DFT results

Formula  Symmetry  System  Functional  Remark  Total hafnium spin population [electrons]  Total oxygen spin population [electrons]  Total tungsten spin population [electrons]
monoclinic HfO2  P21/c  W on Hf's site next to a vacancy of O, charge -2, spin 1, on the O site with 3 Hf at a mean 2.08 Å, about C1 symmetry  DD-PBE0 on HSE06 geometries  the ground state is unsure  0.25  0.47  1.28